Formula	Theory	Remark	log₁₀ of the desorption rate coefficient in s⁻¹ at 200 °C	log₁₀ of the desorption rate coefficient in s⁻¹ at 300 °C	log₁₀ of the desorption rate coefficient in s⁻¹ at 400 °C
BH2Br adsorbed on the Mo(110) surface	detailed balance with unit sticking on r²SCAN+rVV10//rev-vdW-DF2	the same calculation in rev-vdW-DF2 missed its lab check on binding energies; some starts fell apart, so it may be short-lived	-16.4	-10.6	-6.6
CHCOH adsorbed on the Ru(10-15) surface	detailed balance with unit sticking on RPBE//rev-vdW-DF2	the same calculation in rev-vdW-DF2 missed its lab check on binding energies	-12.4	-7.1	-3.4